[r2SCAN+rVV10 with HSE06 band edges] P4/nmm PrOI(001) on Fm-3m MgO(100) (remark: 4f levels left out): valence offset (film less substrate) = -0.580 eV, conduction offset (film less substrate) = -2.95 eV